Relaxed structures from a DFT study of interstitial O near the interface of amorphous Al2O3 on amorphous InGaZn4O7

They can include metastable forms and reference structures, such as a clean host or a free molecule. Learned potentials proposed many of the starting structures, and made any amorphous part.

A periodic cell (Al52Ga11In11O156Zn44, charge -1, net moment 1 μB), relaxed in r2SCAN:
274
Lattice="11 0 0 0 11 0 0 0 25.5228" pbc="T T T"
Al 3.615 1.368 0.048
Zn 3.57 4.408 0.057
Zn 0.548 1.344 0.202
O 5.514 3.887 0.189
O 8.563 7.768 0.188
Al 10.673 4.602 0.363
Zn 2.252 6.961 0.36
Zn 5.083 8.647 0.387
Ga 6.65 0.514 0.524
Zn 10.518 7.915 0.462
O 7.013 9.745 0.59
In 7.563 5.831 0.672
O 3.203 8.847 0.797
O 6.004 7.209 1.444
Zn 8.62 2.314 1.456
O 2.989 5.612 1.452
O 3.94 1.878 1.713
O 10.425 1.558 1.845
O 6.874 1.371 2.139
O 7.752 3.994 2.074
O 0.861 7.604 2.098
In 7.741 8.463 2.129
O 10.841 4.486 2.153
In 5.689 3.196 2.292
Zn 4.459 6.522 2.4
Zn 1.351 5.71 2.59
O 8.686 6.606 2.58
Zn 2.351 8.896 2.632
Zn 10.72 10.893 2.813
O 9.531 9.365 2.965
O 1.666 10.677 3.02
Ga 3.038 0.949 3.056
Zn 0.33 2.782 3.169
O 4.848 4.875 3.342
Zn 10.462 7.671 3.53
O 3.781 7.909 3.629
In 8.929 4.819 3.652
O 6.941 9.584 3.666
O 2.152 2.431 3.812
O 4.399 10.982 3.815
Zn 6.304 0.625 3.864
O 5.496 2.513 4.39
Zn 5.255 8.945 4.45
O 1.939 5.459 4.453
Ga 8.637 10.01 4.617
O 10.183 3.354 4.706
In 3.409 3.837 4.7
O 10.267 0.157 4.798
O 0.894 8.344 4.845
Zn 5.72 5.737 4.854
O 9.938 6.286 5.05
Zn 2.587 7.299 5.078
O 7.549 5.005 5.288
Zn 0.974 10.281 5.264
O 7.663 0.438 5.371
O 6.33 7.375 5.577
Zn 4.288 0.52 5.693
In 0.363 4.809 5.754
O 8.898 8.624 5.808
Zn 9.424 1.583 5.916
Ga 8.1 6.845 5.93
O 2.436 0.223 6.145
O 4.652 4.638 6.122
In 6.452 3.223 6.205
O 5.051 9.755 6.204
O 1.842 3.58 6.628
In 10.725 7.905 6.611
O 3.253 7.729 6.828
Zn 6.63 10.798 6.919
O 5.393 1.454 7.02
Zn 1.538 1.643 6.985
O 8.21 2.472 7.169
Zn 5.343 8.156 7.266
O 0.565 6.134 7.44
O 0.755 9.503 7.381
Zn 2.828 9.605 7.398
O 10.715 1.498 7.552
O 8.739 6.858 7.738
Zn 4.704 5.108 8.008
O 6.271 4.027 8.24
Zn 2.357 6.761 8.205
O 6.715 9.593 8.42
Ga 2.005 3.817 8.503
O 5.607 6.755 8.547
Zn 4.281 1.176 8.585
Zn 9.739 2.854 8.573
Zn 0.021 10.839 8.561
O 2.567 2.072 8.773
Zn 7.04 2.352 8.837
Zn 7.317 5.584 8.91
O 3.849 10.291 8.916
Zn 10.268 5.693 8.981
O 3.118 5.119 9.098
In 8.288 8.469 9.14
O 0.43 3.963 9.421
O 8.824 4.44 9.414
O 9.487 10.1 9.602
O 2.34 7.697 9.825
O 5.731 1.364 9.931
O 8.618 2 10.101
Zn 5.679 10.209 10.101
O 1.128 10.917 10.156
O 10.447 7.118 10.273
O 7.528 7.029 10.423
Zn 5.513 7.252 10.418
In 2.818 9.56 10.661
Ga 8.565 0.31 10.801
In 2.139 1.647 10.85
Ga 1.108 7.197 11.069
Ga 8.471 3.642 11.187
Zn 10.753 9.783 11.229
O 3.68 3.138 11.265
Zn 3.494 5.049 11.281
O 4.745 8.813 11.251
O 7.205 10.272 11.326
Ga 5.411 2.452 11.407
O 6.645 3.874 11.396
Zn 0.431 4.362 11.409
O 3.332 0.242 11.799
Zn 8.967 6.926 11.757
O 9.655 4.925 11.927
O 1.729 5.721 12.046
O 4.956 6.111 11.957
O 1.191 8.767 12.012
O 9.844 0.24 12.129
O 0.766 2.587 12.102
O 9.389 8.648 12.604
O 8.612 2.538 12.85
Zn 6.498 5.311 12.8
Ga 10.301 1.768 12.943
O 5.444 1.598 13.044
Zn 4.671 7.802 13.015
Zn 7.721 9.566 13.058
Al 4.03 0.52 13.358
O 8.036 6.315 13.569
Zn 10.982 8.69 13.685
Zn 9.838 5.448 13.851
O 2.936 7.502 13.882
Zn 1.731 2.85 14.129
Al 1.952 5.948 14.073
O 6.279 8.29 14.126
Zn 4.614 3.037 14.183
O 3.116 4.471 14.227
O 3.126 1.631 14.313
O 0.643 4.49 14.273
O 4.199 9.984 14.286
O 6.398 4.119 14.426
O 0.24 6.884 14.376
Ga 7.937 3.057 14.507
O 0.096 1.608 14.551
O 1.227 9.816 14.696
O 7.209 10.566 14.665
Al 2.793 8.964 14.871
Al 7.579 7.348 14.966
O 9.338 4.04 15.056
Al 5.728 9.753 15.258
Al 0.404 0.174 15.52
O 7.872 1.883 15.94
O 8.931 8.04 15.851
Al 8.119 0.17 15.998
Al 10.887 3.908 15.976
O 2.006 6.052 16.048
O 9.768 10.559 15.973
Al 6.011 4.792 16.119
O 4.498 5.731 16.081
O 4.708 3.248 16.191
O 1.71 3.325 16.217
Al 3.153 4.423 16.185
Al 0.389 6.756 16.18
O 7.016 6.332 16.287
O 3.164 8.538 16.535
O 5.284 0.173 16.565
O 6.199 8.862 16.731
O 10.283 5.558 16.779
Al 9.787 9.064 16.937
O 1.074 0.517 17.018
O 0.389 8.309 17.049
Al 4.754 1.763 17.142
O 7.416 4.116 17.131
O 10.543 2.836 17.31
Al 3.519 6.531 17.41
Al 1.425 2.13 17.523
Al 8.601 5.416 17.504
Al 7.745 2.447 17.649
Al 6.471 7.484 17.848
Al 1.971 8.779 17.808
O 7.68 10.989 17.751
O 3.218 1.631 17.965
O 3.183 4.769 17.984
Al 6.014 10.229 17.976
O 6.072 2.289 18.308
O 5.036 6.643 18.478
O 7.81 6.599 18.616
O 2.428 7.288 18.61
O 9.518 9.469 18.665
O 8.878 1.923 18.938
O 2.196 10.091 18.909
O 1.245 2.948 19.116
Al 10.311 3.13 19.072
O 9.213 4.567 19.072
Al 8.951 0.157 19.226
O 6.083 8.863 19.152
O 5.006 0.111 19.329
Al 3.248 0.457 19.267
Al 2.554 4.199 19.51
Al 5.699 3.126 19.797
O 6.457 4.699 20.078
O 1.165 5.343 20.079
Al 8.237 5.609 20.14
Al 5.212 5.963 20.098
Al 10.007 8.513 20.059
O 3.941 3.116 20.179
O 0.73 8.44 20.211
O 10.664 0.29 20.289
Al 2.027 7.009 20.329
O 9.394 6.981 20.481
Al 1.171 10.177 20.464
Al 5.061 8.669 20.589
O 7.762 10.914 20.563
O 3.596 5.599 20.665
Al 6.071 0.352 20.8
O 2.427 0.467 20.853
O 10.499 3.067 20.954
O 3.331 8.359 20.998
O 5.889 2.056 21.196
O 5.86 7.18 21.227
Al 0.585 4.379 21.409
O 9.472 9.201 21.629
Al 10.739 1.472 21.684
O 5.327 10.015 21.685
Al 4.237 2.635 21.907
O 8.376 5.554 22.027
O 2.19 3.787 22.079
O 1.847 6.666 22.154
Al 9.028 7.315 22.188
Al 8.4 10.526 22.234
O 0.93 10.1 22.407
Al 3.287 5.358 22.524
Al 2.333 0.343 22.634
O 9.237 1.16 22.554
O 3.95 1.161 22.844
Al 2.983 8.084 22.765
O 4.713 4.093 22.854
O 1.048 1.652 22.971
O 10.804 4.824 22.971
O 7.641 7.927 23.042
O 6.856 0.321 23.081
Al 5.977 7.228 23.107
O 4.213 6.843 23.198
Al 8.967 4.591 23.341
O 10.435 7.515 23.281
O 7.555 3.392 23.419
Al 10.613 9.325 23.407
Al 5.084 10.588 23.408
O 3.262 9.852 23.506
Al 7.905 1.675 23.588
Al 0.816 6.377 23.661
Al 1.624 3.301 23.795
O 8.974 9.96 23.903
Al 6.043 4.224 24.025
O 2.279 5.122 24.118
O 5.759 8.878 24.113
O 6.528 5.887 24.24
O 1.931 7.885 24.24
Al 7.705 8.906 24.565
O 3 2.763 24.785
Al 2.12 9.577 25.027
O 5.046 0.42 25.121
O 0.383 3.18 25.134
O 9.072 4.755 25.129
O 0.294 9.55 25.124
O 8.032 1.498 25.314
O 0.335 6.163 25.436
O 2.171 0.336 25.493

A periodic cell (Al52Ga11In11O156Zn44, charge -2), relaxed in r2SCAN:
274
Lattice="11 0 0 0 11 0 0 0 25.5228" pbc="T T T"
Al 3.618 1.367 0.03
Zn 3.57 4.411 0.056
Zn 0.55 1.344 0.197
O 5.514 3.884 0.184
O 8.566 7.766 0.18
Al 10.673 4.603 0.357
Zn 2.245 6.967 0.362
Zn 5.081 8.642 0.377
Ga 6.652 0.511 0.519
Zn 10.517 7.914 0.473
O 7.018 9.743 0.577
In 7.564 5.825 0.669
O 3.203 8.85 0.788
O 2.98 5.614 1.445
O 5.993 7.206 1.432
Zn 8.618 2.302 1.463
O 3.942 1.866 1.698
O 10.423 1.55 1.833
O 6.872 1.36 2.134
O 7.748 3.984 2.064
O 10.839 4.484 2.145
O 0.856 7.602 2.1
In 7.735 8.456 2.117
In 5.685 3.188 2.29
Zn 4.454 6.516 2.398
Zn 1.346 5.707 2.592
O 8.66 6.59 2.556
Zn 2.352 8.9 2.626
Zn 10.728 10.881 2.803
O 9.528 9.358 2.939
Ga 3.033 0.946 3.045
O 1.666 10.68 2.968
Zn 0.319 2.775 3.161
O 4.825 4.862 3.329
Zn 10.456 7.673 3.541
In 8.914 4.814 3.648
O 3.772 7.907 3.619
O 6.931 9.586 3.641
O 2.145 2.431 3.784
O 4.381 10.981 3.82
Zn 6.283 0.626 3.87
O 5.52 2.508 4.369
Zn 5.265 8.917 4.448
O 1.928 5.463 4.453
Ga 8.622 10.011 4.59
O 10.162 3.339 4.689
In 3.38 3.828 4.713
O 10.255 0.153 4.776
Zn 5.701 5.712 4.845
O 0.865 8.338 4.858
O 9.926 6.27 5.019
Zn 2.566 7.312 5.07
O 7.539 5.004 5.282
Zn 0.922 10.261 5.311
O 7.662 0.434 5.359
O 6.296 7.359 5.558
Zn 4.261 0.463 5.712
In 0.342 4.798 5.742
O 8.878 8.604 5.749
Zn 9.412 1.577 5.907
Ga 8.064 6.843 5.92
O 4.653 4.61 6.109
O 2.409 0.19 6.155
In 6.441 3.206 6.2
O 5.104 9.748 6.186
O 1.811 3.542 6.585
In 10.671 7.885 6.626
O 3.232 7.777 6.806
Zn 6.641 10.806 6.924
O 5.373 1.444 7.001
Zn 1.525 1.622 6.994
O 8.195 2.453 7.164
Zn 5.308 8.165 7.278
O 0.52 6.119 7.419
O 0.683 9.509 7.372
O 10.695 1.484 7.542
Zn 2.741 9.595 7.458
O 8.722 6.888 7.72
Zn 4.706 5.083 8.018
O 6.279 4.025 8.226
Zn 2.338 6.757 8.157
O 6.709 9.608 8.431
Ga 1.991 3.81 8.477
O 5.604 6.755 8.542
Zn 4.28 1.173 8.582
Zn 9.739 2.847 8.573
Zn 10.988 10.844 8.582
O 2.562 2.068 8.763
Zn 7.042 2.357 8.843
O 3.071 5.146 8.929
Zn 7.31 5.585 8.918
O 3.836 10.291 8.907
Zn 10.272 5.675 8.998
In 8.253 8.463 9.173
O 0.417 3.939 9.409
O 8.814 4.433 9.392
O 9.466 10.093 9.613
O 2.271 7.762 9.742
O 5.728 1.364 9.922
O 8.612 1.996 10.105
Zn 5.665 10.188 10.113
O 1.12 10.927 10.155
O 10.447 7.106 10.275
O 7.511 7.008 10.437
Zn 5.451 7.164 10.433
In 2.812 9.562 10.669
Ga 8.551 0.307 10.812
In 2.142 1.656 10.849
Ga 1.132 7.191 11.043
Ga 8.471 3.639 11.187
O 4.729 8.777 11.234
Zn 10.745 9.776 11.235
O 3.685 3.141 11.267
O 7.192 10.267 11.337
Ga 5.416 2.453 11.402
O 6.648 3.878 11.394
Zn 0.433 4.371 11.411
O 3.348 0.246 11.786
Zn 8.978 6.92 11.764
O 9.643 4.918 11.909
Zn 3.526 4.887 12.048
O 5.001 6.117 12.048
O 1.198 8.763 11.996
O 9.841 0.247 12.123
O 0.756 2.587 12.085
O 1.688 5.743 12.079
O 9.4 8.662 12.589
Zn 6.56 5.31 12.83
Ga 10.302 1.773 12.943
O 8.618 2.551 12.866
O 5.466 1.591 13.031
Zn 4.679 7.82 13.045
Zn 7.73 9.564 13.069
Al 4.043 0.527 13.351
O 8.065 6.343 13.569
Zn -0.001 8.705 13.679
Zn 9.86 5.431 13.854
O 2.929 7.516 13.886
Zn 1.72 2.86 14.118
O 3.204 4.542 14.102
Al 1.899 5.957 14.107
O 6.297 8.302 14.14
Zn 4.623 3.013 14.205
O 3.144 1.631 14.306
O 0.619 4.53 14.304
O 4.214 9.986 14.273
O 6.411 4.115 14.439
O 0.265 6.956 14.43
Ga 7.957 3.065 14.53
O 0.051 1.621 14.566
O 1.237 9.857 14.682
O 7.223 10.571 14.677
Al 2.79 8.984 14.861
Al 7.601 7.357 14.966
O 9.274 4.094 15.146
Al 5.734 9.757 15.26
Al 0.411 0.199 15.522
Al 10.897 3.94 15.936
O 8.914 8.083 15.87
Al 8.13 0.174 16.01
O 7.862 1.882 15.962
O 9.785 10.581 16.004
Al 6.027 4.8 16.123
O 4.535 5.753 16.113
O 2.041 6.056 16.064
O 1.772 3.344 16.196
O 4.722 3.26 16.196
Al 3.19 4.453 16.16
Al 0.419 6.769 16.205
O 7.059 6.328 16.29
O 3.169 8.58 16.527
O 5.291 0.176 16.566
O 6.174 8.856 16.741
O 10.309 5.589 16.813
Al 9.804 9.077 16.945
O 1.106 0.539 17.011
Al 4.761 1.768 17.135
O 0.403 8.326 17.068
O 7.383 4.124 17.18
O 10.602 2.862 17.291
Al 3.547 6.527 17.43
Al 1.449 2.163 17.497
Al 8.607 5.417 17.469
Al 7.74 2.458 17.657
Al 1.988 8.798 17.801
O 7.683 10.972 17.76
Al 6.491 7.489 17.855
O 3.236 1.643 17.973
O 3.214 4.774 17.99
Al 6.016 10.225 17.974
O 6.075 2.267 18.324
O 5.05 6.675 18.511
O 7.826 6.596 18.618
O 2.445 7.305 18.609
O 9.532 9.472 18.675
O 8.909 1.917 18.906
O 2.191 10.099 18.917
Al 10.336 3.136 19.045
O 1.266 2.95 19.117
O 9.223 4.557 19.058
Al 8.956 0.156 19.216
O 6.128 8.874 19.168
O 4.996 0.092 19.33
Al 3.243 0.465 19.266
Al 2.568 4.201 19.502
Al 5.7 3.126 19.799
O 6.464 4.693 20.087
O 1.181 5.349 20.074
Al 8.257 5.602 20.123
Al 5.227 5.962 20.11
Al 10.021 8.507 20.058
O 3.945 3.117 20.186
O 0.742 8.441 20.23
O 10.67 0.29 20.299
Al 2.04 7.016 20.326
O 9.419 6.97 20.479
Al 1.174 10.182 20.469
Al 5.079 8.668 20.583
O 7.772 10.934 20.564
O 3.61 5.6 20.672
Al 6.073 0.348 20.783
O 2.433 0.469 20.861
O 10.507 3.07 20.941
O 3.349 8.357 20.997
O 5.888 2.048 21.197
O 5.872 7.181 21.237
Al 0.594 4.379 21.397
O 9.467 9.196 21.622
Al 10.742 1.481 21.679
O 5.342 10.015 21.683
Al 4.238 2.632 21.908
O 8.381 5.552 22.019
O 2.196 3.788 22.078
O 1.857 6.667 22.151
Al 9.033 7.313 22.18
Al 8.409 10.532 22.229
O 0.933 10.102 22.419
Al 3.292 5.357 22.522
Al 2.334 0.345 22.642
O 9.244 1.167 22.555
Al 2.994 8.082 22.762
O 3.952 1.162 22.854
O 4.716 4.089 22.855
O 1.049 1.658 22.967
O 10.811 4.822 22.962
O 7.651 7.919 23.045
O 6.867 0.317 23.09
Al 5.984 7.226 23.107
O 4.22 6.838 23.203
Al 8.972 4.591 23.332
O 10.441 7.513 23.273
O 7.558 3.391 23.415
Al 10.618 9.32 23.41
Al 5.093 10.585 23.403
O 3.272 9.845 23.499
Al 7.91 1.675 23.589
Al 0.822 6.378 23.655
Al 1.623 3.306 23.79
O 8.982 9.96 23.898
Al 6.047 4.221 24.023
O 2.279 5.125 24.114
O 5.764 8.874 24.106
O 6.533 5.883 24.237
O 1.934 7.884 24.234
Al 7.713 8.906 24.558
O 2.999 2.769 24.782
Al 2.122 9.575 25.016
O 5.048 0.413 25.115
O 0.383 3.182 25.13
O 9.075 4.755 25.119
O 0.296 9.542 25.128
O 8.034 1.499 25.313
O 0.335 6.165 25.43
O 2.171 0.34 25.452

A periodic cell (Al52Ga11In11O156Zn44, charge -2), relaxed in r2SCAN:
274
Lattice="11 0 0 0 11 0 0 0 25.5228" pbc="T T T"
Al 3.612 1.361 0.027
Zn 3.559 4.396 0.055
Zn 0.547 1.34 0.19
O 5.5 3.863 0.185
O 8.567 7.767 0.182
Zn 2.25 6.946 0.341
Al 10.667 4.597 0.355
Zn 5.08 8.637 0.378
Ga 6.65 0.508 0.515
Zn 10.518 7.906 0.484
O 7.02 9.741 0.572
In 7.563 5.829 0.672
O 3.199 8.836 0.784
O 2.98 5.608 1.443
O 5.993 7.207 1.439
Zn 8.616 2.3 1.455
O 3.936 1.859 1.696
O 10.424 1.549 1.83
O 6.872 1.357 2.13
O 7.746 3.983 2.063
O 10.839 4.479 2.143
O 0.852 7.596 2.106
In 7.737 8.46 2.116
In 5.683 3.183 2.287
Zn 4.451 6.513 2.399
Zn 1.345 5.704 2.588
O 8.659 6.592 2.562
Zn 2.35 8.891 2.619
Zn 10.73 10.881 2.799
O 9.531 9.358 2.94
Ga 3.036 0.941 3.049
O 1.668 10.671 2.98
Zn 0.32 2.772 3.16
O 4.824 4.86 3.331
Zn 10.454 7.671 3.546
In 8.913 4.811 3.647
O 3.774 7.907 3.618
O 6.936 9.591 3.641
O 2.146 2.426 3.791
O 4.386 10.98 3.825
Zn 6.289 0.629 3.873
O 5.533 2.51 4.366
Zn 5.272 8.914 4.446
O 1.93 5.46 4.451
Ga 8.627 10.014 4.59
O 10.164 3.337 4.689
In 3.384 3.826 4.714
O 10.261 0.155 4.776
Zn 5.706 5.704 4.846
O 0.866 8.333 4.865
O 9.926 6.268 5.024
Zn 2.569 7.31 5.066
O 7.544 4.999 5.287
Zn 0.93 10.259 5.298
O 7.673 0.439 5.362
O 6.299 7.354 5.554
Zn 4.267 0.447 5.72
In 0.343 4.797 5.74
O 8.882 8.604 5.747
Zn 9.421 1.577 5.911
Ga 8.067 6.844 5.921
O 4.658 4.603 6.114
O 2.411 0.183 6.154
In 6.451 3.202 6.203
O 5.132 9.743 6.188
O 1.809 3.544 6.589
In 10.672 7.882 6.63
O 3.235 7.779 6.803
Zn 6.661 10.805 6.933
O 5.385 1.441 6.993
Zn 1.532 1.621 6.989
O 8.21 2.454 7.175
Zn 5.311 8.165 7.279
O 0.526 6.112 7.424
O 0.674 9.51 7.38
Zn 2.727 9.59 7.462
O 10.706 1.486 7.55
O 8.729 6.897 7.724
Zn 4.721 5.084 8.021
O 6.297 4.03 8.229
Zn 2.349 6.754 8.152
Ga 1.997 3.816 8.477
O 5.615 6.761 8.541
O 6.736 9.624 8.454
Zn 4.298 1.165 8.572
Zn 9.758 2.846 8.591
Zn 10.984 10.845 8.592
O 2.583 2.073 8.747
Zn 7.07 2.362 8.849
O 3.083 5.147 8.932
Zn 7.327 5.595 8.917
O 3.841 10.289 8.89
Zn 10.288 5.674 9.004
In 8.284 8.474 9.191
O 0.436 3.931 9.435
O 8.83 4.438 9.401
O 2.266 7.773 9.728
O 9.478 10.114 9.66
O 5.743 1.379 9.913
O 8.637 2.006 10.134
Zn 5.692 10.209 10.13
O 1.126 10.934 10.16
O 10.447 7.111 10.273
O 7.526 7.015 10.443
Zn 5.476 7.188 10.429
In 2.823 9.564 10.653
In 2.16 1.658 10.817
Ga 8.575 0.328 10.873
Ga 1.131 7.206 11.036
Ga 8.481 3.659 11.198
O 4.739 8.792 11.226
O 3.689 3.155 11.267
Zn 10.761 9.796 11.268
Ga 5.428 2.476 11.385
O 6.656 3.903 11.392
Zn 0.434 4.385 11.442
O 7.199 10.304 11.38
O 3.404 0.263 11.726
Zn 8.987 6.917 11.783
O 9.648 4.93 11.944
Zn 3.545 4.925 11.999
O 5.016 6.144 12.04
O 1.211 8.769 12.002
O 0.791 2.577 12.097
O 1.705 5.758 12.062
O 9.88 0.27 12.19
O 9.403 8.672 12.58
Zn 6.567 5.336 12.831
O 8.619 2.562 12.874
O 5.509 1.602 13.005
Ga 10.315 1.823 12.97
Zn 4.66 7.837 13.045
Zn 7.731 9.559 13.102
Al 4.093 0.523 13.297
O 8.064 6.352 13.601
Zn 10.983 8.693 13.702
Zn 1.911 2.95 13.904
Zn 9.867 5.468 13.932
O 2.908 7.535 13.89
O 3.252 4.563 14.069
Al 1.906 5.964 14.109
O 6.269 8.308 14.137
O 3.176 1.62 14.239
Zn 4.69 2.992 14.213
O 0.665 4.476 14.217
O 4.209 9.998 14.237
O 6.427 4.14 14.444
O 0.264 6.929 14.437
Ga 7.963 3.084 14.546
O 1.211 9.934 14.621
O 0.002 1.77 14.667
O 7.186 10.59 14.678
Al 2.76 9.032 14.831
Al 7.567 7.381 14.979
O 9.347 4.047 15.138
Al 5.705 9.761 15.266
Al 0.412 0.245 15.534
Al 10.981 3.483 15.64
O 8.825 8.259 15.78
Al 8.112 0.165 16.013
O 7.863 1.885 15.965
O 9.795 10.645 16.018
O 1.847 3.236 16.104
Al 6.023 4.82 16.127
O 4.514 5.739 16.126
O 2.024 6.011 16.065
O 4.738 3.252 16.19
Al 3.186 4.422 16.15
Al 0.402 6.733 16.238
O 7.029 6.369 16.319
O 3.152 8.649 16.487
O 5.281 0.185 16.565
O 6.115 8.854 16.748
O 10.097 5.884 16.875
Al 9.806 9.089 16.906
O 1.14 0.555 17.009
O 0.421 8.372 16.986
Al 4.778 1.772 17.149
O 7.378 4.141 17.154
O 10.679 2.91 17.264
Al 1.507 2.173 17.509
Al 8.557 5.459 17.518
Al 3.52 6.474 17.454
Al 7.751 2.487 17.652
Al 1.984 8.819 17.763
O 7.668 10.946 17.758
Al 6.443 7.493 17.871
O 3.26 1.648 17.994
O 3.189 4.73 17.99
Al 5.997 10.221 17.973
O 6.094 2.275 18.333
O 5.007 6.663 18.526
O 2.41 7.307 18.576
O 7.731 6.582 18.688
O 9.537 9.454 18.65
O 8.952 1.9 18.843
O 2.186 10.093 18.916
Al 10.353 3.153 19.009
O 1.28 2.936 19.131
O 9.177 4.528 19.066
Al 8.957 0.142 19.19
O 6.099 8.872 19.173
O 4.996 0.1 19.331
Al 3.241 0.455 19.274
Al 2.569 4.189 19.531
Al 5.696 3.108 19.814
Al 10.005 8.476 20.032
O 6.445 4.672 20.115
O 1.168 5.348 20.062
Al 8.234 5.58 20.148
Al 5.223 5.95 20.12
O 3.944 3.097 20.206
O 0.726 8.432 20.223
O 10.663 0.279 20.296
Al 2.013 7.019 20.308
O 9.43 6.932 20.478
Al 1.161 10.171 20.463
O 7.774 10.941 20.547
Al 5.061 8.655 20.588
O 3.599 5.581 20.666
Al 6.074 0.333 20.782
O 2.427 0.451 20.865
O 10.497 3.073 20.922
O 3.331 8.345 20.988
O 5.893 2.031 21.21
O 5.856 7.174 21.246
Al 0.569 4.389 21.39
O 9.436 9.171 21.591
Al 10.734 1.486 21.66
O 5.332 10.006 21.681
Al 4.253 2.612 21.921
O 8.354 5.553 22.032
O 2.167 3.797 22.072
O 1.842 6.659 22.143
Al 9.024 7.316 22.17
Al 8.415 10.527 22.21
O 0.923 10.085 22.42
O 9.238 1.167 22.544
Al 3.274 5.348 22.518
Al 2.323 0.334 22.641
Al 2.978 8.072 22.754
O 3.944 1.149 22.861
O 4.702 4.077 22.863
O 1.04 1.65 22.957
O 10.788 4.825 22.959
O 6.867 0.301 23.085
Al 5.972 7.219 23.113
O 7.642 7.906 23.052
O 4.204 6.83 23.202
Al 8.956 4.59 23.338
O 10.429 7.511 23.271
O 7.547 3.384 23.419
Al 10.622 9.31 23.422
Al 5.087 10.573 23.402
O 3.264 9.834 23.497
Al 7.905 1.666 23.581
Al 0.805 6.373 23.649
Al 1.61 3.298 23.78
O 8.986 9.953 23.881
Al 6.036 4.213 24.03
O 2.267 5.119 24.115
O 5.755 8.868 24.107
O 1.92 7.878 24.228
O 6.514 5.876 24.251
Al 7.713 8.904 24.552
O 2.982 2.758 24.78
Al 2.118 9.566 25.016
O 5.045 0.407 25.114
O 0.369 3.176 25.121
O 9.066 4.753 25.124
O 0.293 9.536 25.138
O 8.035 1.491 25.307
O 0.328 6.16 25.429
O 2.167 0.33 25.453
